Within LDA, Nb2Rh (I4/mcm) is found to have a computed band gap of 0.0 eV.

Within r2SCAN+D3(BJ), Mg2Rh6C (Fm-3m) is found to have a computed band gap of 0.0 eV.

Within HISS, RbAg3Te2 (#12) is found to have a computed band gap of 2.7 eV.

Within HSE06, a (100) slab of YbAu2Si2 (#139) (slab thickness = 10.6 Å) is found to have a computed band gap of 0.0 eV.

Within HSE06, Ni6Au2SnPb11 (#6) is found to have a computed band gap of 0.0 eV.

A (001) slab of FeGeO3 clinopyroxene (#15) (slab thickness = 10.0 Å) was studied in HSE06, where its computed band gap equals 1.8 eV.

Zn4Sn3GeN8 (P1) was studied in PBEsol, where its computed band gap equals 0.5 eV.

Within PBEsol0, BeCdSn2As4 (#5) is found to have a computed band gap of 1.3 eV.

Within HSEsol, LaRhGe (#194) is found to have a computed band gap of 0.0 eV.

Within HISS, a slab cut parallel to the (11-20) plane of CdInPSe (about 8 Å thick, orientation given in the ordered crystal's axes, with antimony in place of the outermost phosphorus) is found to have a computed band gap of 2.3 eV.

Ba2BiSbO6 (#12) was studied in HISS, where its computed band gap equals 3.4 eV.

Within v2-sregTM, a (10-10) slab of Hf3Ir2CuAl3 (#189) (slab thickness = 18.6 Å) is found to have a computed band gap of 0.0 eV.

The (11-20) surface of Ba2Ga3Si (P-6m2) (6.5 Å film) was studied in HSE06, where its computed band gap equals 0.0 eV.

Within r2SCAN, a slab cut parallel to the (110) plane of YScAgCu (thickness of about 10 Å, with substitution of the outermost Y by La) is found to have a computed band gap of 0.0 eV.

Within PBEsol, the (001) surface of Zr3Au2Zn4 (C2/m) (14.0 Å film) is found to have a computed band gap of 0.0 eV.

Within HSE06, the (110) surface of GaGe2Bi (I-42d) (6.4 Å film) is found to have a computed band gap of 0.0 eV.

A (100) slab of MoRh2Co (#139) (slab thickness = 5.6 Å) was studied in HSE06, where its computed band gap equals 0.0 eV.

The (100) surface of TaNi5 (C2/m) (3.8 Å film) was studied in HSE06, where its computed band gap equals 0.0 eV.

The (100) surface of Pd2CuAl (I4/mmm) (6.0 Å film) was studied in vdW-DF2, where its computed band gap equals 0.0 eV.

Within HSE06, a (100) slab of Nb2Ir2In (#127) (slab thickness = 11.5 Å) is found to have a computed band gap of 0.0 eV.

Within HSE06, Mg5Rh6Bi (#65) is found to have a computed band gap of 0.0 eV.

A (10-10) slab of Ta2W (#164) (slab thickness = 7.9 Å) was studied in HSE06, where its computed band gap equals 0.0 eV.

A (11-20) slab of Ga3B2P3Sb2 (#160) (slab thickness = 7.5 Å) was studied in r2SCAN+SOC, where its computed band gap equals 0.8 eV.

Li3LaAs2 (#164) was studied in PBEsol, where its computed band gap equals 0.4 eV.